First-principles data

Formula & Space group & System & Theory & Remark & Result \\
\hline
amorphous InGaZnO4 & - & reaction Zn-O + CH3OH → Zn-OCH3 + H-O of one molecule with one Zn-O bond, at one 1.99 Å bond picked for a low product, with the attacked Zn bonded to 5 O, and the leaving O to 1 Ga, 2 Zn and 1 In at angles of 88°, 104° and 137° to the bond & r2SCAN+rVV10 & this method missed its lab check on reaction energies; a learned potential made the glass; other bonds change too; the search is unsure in glasses with a metal; the molecule splits at another bond first; the attacked bond doesn't fully break & reaction energy (from the free gas and the empty glass, negative if favourable) 0.08 eV \\
non-crystalline Ga$_{2}$O$_{3}$ & - & O atom (neighbours Ga at 1.81 Å (which has 4 O), Ga at 1.85 Å (4 O), Ga at 2.01 Å (4 O); 2.46 Å from the defect) at an O vacancy with one H 2.1 Å away (charge -1; as H on metal; the missing O was bonded to 3 Ga; the metals nearest to the vacant site are Ga at 1.4 Å, Ga at 1.6 Å, Ga at 2.2 Å, Ga at 3.2 Å and Ga at 3.6 Å) & r2SCAN ΔSCF & not checked against measurements; a learned potential made the glass; metals trap two of the electrons; without the cell's charged background, about 0.2 eV higher per unit of positive charge & core-level O 1s binding-energy shift (relative to its element's mean in the defect-free film) -0.45 eV \\
tin-doped c-BN (F-43m) (Sn on 6.25% of B sites, 5.3×10²¹ Sn atoms per cm³) & - & neutral dopants in a periodic supercell, undoped r2SCAN lattice parameters, without SOC & HSE06 on r2SCAN geometries & not checked against measurements & band velocity relative to the undoped band's (corrected for the array's band folding, at the Fermi surface) 0.88; spectral weight kept by the unfolded band (at the Fermi surface) 76 %; share of the band on Sn (at the Fermi surface) 18 %; share of the band on the replaced atom before doping (at the Fermi surface) 4.0 % \\
a 6-atom Zn cluster on Si(100)-(2×1), with one H on each dimer atom & - & lowest heaped or upright form & r2SCAN+rVV10 & - & shortest Zn-Zn distance within the cluster 2.45 Å; shortest distance to a surface H atom 2.33 Å; net Bader charge on the cluster 0.42 e; net Hirshfeld spin moment on the cluster 0.0 μB; adhesion energy against the free cluster frozen in this shape (positive if bound) 2.09 eV \\
2H-MoS2 (P63/mmc) with Ru on 4.17% of the Mo sites (7.7×10²⁰ cm⁻³) & - & bulk layered crystal, periodic array of neutral dopants, at the undoped r2SCAN+rVV10 lattice, site symmetry mm2 & r2SCAN+rVV10 & not checked against measurements; another form is close in energy, and other methods may prefer it & lattice strain along c if the cell were freed -0.113 %; lattice strain perpendicular to c if the cell were freed 0.087 %; linear lattice strain per dopant density 0.27 Å³; calculated change in the band gap from the dopants' lattice strain alone -0.008 eV \\
V_Si near the Si$_{4}$O$_{5}$N$_{2}$/Si(001) interface & - & 3.4 Å into the Si from interface 1, at a site bonded to 4 Si & TASK & one site in one model; a nearby site is lower; a lower state of another sort isn't counted; not converged with the cell's size; a broken-symmetry spin state; the same calculation in HSE06 missed its lab check & effective correlation energy U (charge -1) 0.44 eV \\
the aqueous cleavage of the Si-H bond of Si(SiH3)3-H (a cluster model of silicon) by OH⁻ & - & 4 further explicit waters, etchant at 1 mol/L, associative path & r2SCAN-D4/SMD//B3LYP-D4 & this method missed its lab check & Gibbs energy of the reactant complex relative to the separated reactants (25 °C) 26.7 kJ/mol; Gibbs energy of the first transition state relative to the separated reactants (Si-O forms, 25 °C) 53.4 kJ/mol; Gibbs energy of the intermediate relative to the separated reactants (adduct, 25 °C) 43.2 kJ/mol; Gibbs energy of the second transition state relative to the separated reactants (Si-H breaks and H transfer, 25 °C) 65.1 kJ/mol; Gibbs energy of the product complex relative to the separated reactants (25 °C) -53.9 kJ/mol \\
SiO2 on Si0.5Ge0.5(001) strained to Si & - & O vacancy (charge 0; 2.7 Å into the amorphous SiO2 from the interface; nearest its centre are Si at 1.2 Å, Si at 1.5 Å and O at 2.1 Å) in a stack & PBEsol on HSE06 geometries & atoms' shifts narrowly missed their lab check; one small model of the interface; the alloy is an ordered stand-in & initial-state Si 2p binding-energy shift caused by the defect (one atom 1.2 Å from the defect's centre) -0.13 eV; initial-state Si 2p binding-energy shift caused by the defect (one atom 1.5 Å from the defect's centre) -0.18 eV; initial-state O 1s binding-energy shift caused by the defect (one atom 2.1 Å from the defect's centre) 0.05 eV; initial-state O 1s binding-energy shift caused by the defect (one atom 2.4 Å from the defect's centre, the lower in value of 2 sorts there) 0.04 eV; initial-state O 1s binding-energy shift caused by the defect (one atom 2.4 Å from the defect's centre, the higher in value of 2 sorts there) 0.10 eV; initial-state O 1s binding-energy shift caused by the defect (one atom 2.5 Å from the defect's centre, the lower in value of 2 sorts there) -0.05 eV \\
α-Al2O3 & R-3c & Ga on Al's site next to interstitial O, charge +1, spin 1/2, about C1 symmetry, nucleus: Al with 6 O at 1.76 to 1.96 Å, 1.77 Å from the atom with the most spin & PBEsol on HSE06 geometries & - & quadrupole coupling eQVzz/h of ²⁷Al -11.7 MHz; net spin on the atom (in its Voronoi cell) -0.001 electrons \\
h-BN & - & B-O pair (B$_{\mathrm{N}}$–O$_{\mathrm{N}}$), q=0, S=1/2, approx. C1, expt. lattice & HSE & - & net spin on all the B atoms 0.83 electrons; net spin on all the N atoms 0.16 electrons; net spin on all the O atoms 0.01 electrons \\
Ga1 N1 & - & Be-P pair (Be$_{\mathrm{Ga}}$–P$_{\mathrm{N}}$), charge 0, spin 1/2, about Cs symmetry, nucleus: Ga with 3 N at 1.92 to 1.94 Å and 1 P at 2.24 Å, 2.24 Å from the atom with the most spin, mean of 2 alike & PBEsol on HSE06 geometries & the isotropic part lacks core polarization & isotropic ⁶⁹Ga hyperfine coupling a -26.3 MHz; axial ⁶⁹Ga hyperfine coupling b (A∥ = a + 2b) 3.80 MHz \\
Si$_{3}$N$_{4}$ on polar-face Al$_{0.25}$Ga$_{0.75}$N & - & Ga atom (bonded to 4 N at 1.91 to 1.94 Å; 1.9 Å from the defect's centre; 1.5 Å into the Al0.25Ga0.75N from the interface at the N face (000-1) of Al0.25Ga0.75N) at an N dangling bond (backed by three Ga) (charge 0; spin moment 1 μB; 1.0 Å into the Al0.25Ga0.75N from the interface at the N face (000-1) of Al0.25Ga0.75N) in a stack & HSE06 ΔSCF & atoms' shifts narrowly missed their lab check; one small model of the interface; the mean of any spin-split line & core-level Ga 2p binding-energy shift (relative to the same atom without the defect) -0.11 eV \\
the reaction Ru(PhEt)(chd)(g) + 35/4 O2(g) → Ru(s) + C6H6(g) + 8 CO2(g) + 9/2 H2(g) + 3/2 H2O(g) & - & PhEt: ethylbenzene, chd: 1,3-cyclohexadiene & CCSD(T) with measured sublimation enthalpies & - & reaction enthalpy at 298 K -37.19 eV \\
hydroxylated monoclinic ZrO2(-111), with 4.5 bridging OH per nm² & - & Si atom (bonded to 3 O and C) of intact adsorbed (3-aminopropyl)triethoxysilane, coverage 0.75 per nm² & r2SCAN+rVV10 & a bond of the surface opens & shortest bond length Si-O 1.63 Å; longest bond length Si-O 1.64 Å; bond length Si-C 1.86 Å; height above the adsorbate-free surface's top heavy atom 3.5 Å \\
SiH$_{2}$ on Si-terminated IrSi(011) (cell axes b < a < c) pre-covered with 15.3 Si/nm² & - & 1.57 nm² surface supercell & RPBE//rev-vdW-DF2 & the same calculation in rev-vdW-DF2 missed its lab check on clean surfaces; the surface itself rearranges; an adsorbed state may be short-lived; the layer is metastable & change in adsorption energy from the clean surface (positive if weaker) 0.51 eV \\
a Ge dangling bond (backed by three Ge) with added F near the interface of nitrided GeO2 on Ge(001) & - & 0.9 Å into the Ge from interface 2 & HISS & one site in one model; a metastable level in HSE06; a lower structure may be missing; the defect moves or rebonds away from this site; the same calculation in HSE06 missed its lab check & transition level above valence band of Ge (-1/-2) 0.57 eV \\
amorphous ternary oxide containing indium and zinc in a mole ratio of 1 to 1 & - & In atom (with a share of the trapped electrons; neighbours O at 2.08, 2.14, 2.31 and 2.39 Å; nearest metal Zn at 2.51 Å; 3.5 Å from the defect) at interstitial H (charge -1; as a hydroxyl; nearest metals Zn at 2.5 Å, In at 2.6 Å, In at 2.8 Å, Zn at 2.8 Å and In at 3.5 Å) & r2SCAN ΔSCF & not checked against measurements; a learned potential made the glass; it may ionize in a larger cell; metals trap two of the electrons, and in HSE06 such forms are almost never as stable as charge +1; includes a lasting rearrangement of the glass; without the cell's charged background, about 0.2 eV higher per unit of positive charge & core-level In 3d binding-energy shift (relative to its element's mean in the defect-free film) -0.41 eV \\
bare anatase TiO2(101) & - & ordered monolayer of the carboxylic acid C7HF5O2 (R-COOH → RCOO* + H*, R = pentafluorophenyl, H* on a surface anion) & r2SCAN+rVV10 on rev-vdW-DF2 geometries & this kind of calculation missed its lab check & packing density with the lowest energy per molecule (out of 2.07, 2.58 and 3.45) 2.58 molecules/nm² \\
HF-induced splitting of SiF$_{3}$-Ge(GeH$_{3}$)$_{3}$ (SiGe model cluster) at its Si–Ge bond under aqueous conditions & - & microsolvated by 3 extra waters, 1 mol/L etchant, associative route & ωB97M-V/C-PCM//B3LYP-D4 & this method missed its lab check & Gibbs energy of the reactant complex relative to the separated reactants (25 °C) 37.4 kJ/mol; Gibbs energy of the first intermediate relative to the separated reactants (adduct, 25 °C) 27.2 kJ/mol; Gibbs energy of the second transition state relative to the separated reactants (Si-Ge breaks, 25 °C) 81.1 kJ/mol; Gibbs energy of the second intermediate relative to the separated reactants (with the bond broken and a new group on the center, 25 °C) 66.0 kJ/mol; Gibbs energy of the third transition state relative to the separated reactants (Si-O forms and H transfer, 25 °C) 71.3 kJ/mol; Gibbs energy of the product complex relative to the separated reactants (25 °C) -48.7 kJ/mol \\
monoclinic HfO$_{2}$ & P2$_{1}$/c & Nb-Sn pair (Nb$_{\mathrm{Hf}}$–Sn$_{\mathrm{Hf}}$), charge 0, spin 1/2, about C1 symmetry, nucleus: O with 3 Hf at 2.14 to 2.25 Å and 1 Sn at 2.21 Å, 4.0 Å from the atom with the most spin & r2SCAN on HSE06 geometries & in a test radical the isotropic part was over 25% off the all-electron value & isotropic ¹⁷O hyperfine coupling a -7.36 MHz; axial ¹⁷O hyperfine coupling b (A∥ = a + 2b) -0.91 MHz \\
gaseous La(iPr-fmd)3 & - & name: tris(N,N'-diisopropylformamidinato)lanthanum & ωB97M-V without VV10//ωB97X-D3(BJ) & - & dipole moment 0.01 D \\
elementary step N$_{2}$H$_{4}$(ad) → NH$_{2}$NH(ad) + H(ad) on acac-modified Ir(211) (ligand density 1.6 nm⁻²) & - & 1.82 nm² cell, acac: acetylacetonate & rev-vdW-DF2 & this method missed its lab check on clean surfaces' barriers; the layer has a lower arrangement that the search missed; the layer rearranges into a lower form than its reference; the search may have missed a lower arrangement of the layer; any barrier to entering the layer is left out & energy of the transition state relative to the gas-phase reactant -1.36 eV \\
V_O–N complex near the a-HfO$_{2}$/a-In$_{2}$O$_{3}$ interface & - & depth in a-In$_{2}$O$_{3}$ = 6.5 Å, relative to interface 1 & HISS & one site in one model; shallow levels aren't counted; the defect moves or rebonds away from this site; includes a wider rearrangement of the stack; a more oxidized form may be more stable; its depth differs with its charge & stable charge across the gap of amorphous In2O3 5 e \\
amorphous In-Zn oxide (In:Zn = 5:1) & - & In atom (neighbours O at 2.04, 2.11, 2.15, 2.19 and 2.55 Å; nearest metal In at 3.21 Å; 2.26 Å from the defect) at an O vacancy with one H 2.6 Å away (charge 0; as H on metal; the missing O was bonded to 3 In; the metals nearest to the vacant site are In at 2.0 Å, In at 2.1 Å, In at 2.3 Å, Zn at 3.3 Å and Zn at 3.3 Å) & LAK on r2SCAN geometries & not checked against measurements; a learned potential made the glass; it may ionize in a larger cell; the isotropic part lacks core polarization; this form is never the stable one in HSE06 & isotropic ¹¹⁵In hyperfine coupling 312 MHz; principal ¹¹⁵In hyperfine value (smallest in size) 300 MHz; principal ¹¹⁵In hyperfine value (middle in size) 302 MHz; principal ¹¹⁵In hyperfine value (largest in size) 334 MHz \\